First-principles data

Formula, Space group, System, Theory, Remark, Result, expt.
hexagonal HfSc2CaO6, P-6m2, -, DFT-PBEsol, -, atomic volume 13.1 Å3/atom, -
monoclinic CuAgRu6, C2/m, -, SevenNet-0 (machine-learned potential), doubtful: it relaxed to a cell whose proportions differ from the given one's by over 8%, lowest zone-center optical phonon frequency (negative if imaginary) 51.86 cm-1, -
tetragonal Pt4Zr3As4, I-42m, -, DFT-r2SCAN, -, hole effective mass (harmonic mean over directions) 0.281 m0; G_VRH 43.43 GPa; VRH-averaged elastic modulus E 116.7 GPa; elastic constant C11 165.2 GPa; elastic constant C12 105.5 GPa, -
L10 NiFe, -, "+2.4% strain along the [001] axis, no transverse cell relaxation", PBEsol+SOC, -, electronic density of states near the Fermi level (within about 0.2 eV) 0.657 states/eV per atom; max. atomic spin moment m_s 2.586 μ_B; largest orbital moment magnitude on any atom 0.053 μ_B, "unstrained Fe0.5Ni0.5 (alloy, Fm-3m): ordered moment = 2.54 μB (single crystal, for Fe, 300 K, disordered, neutron scattering)"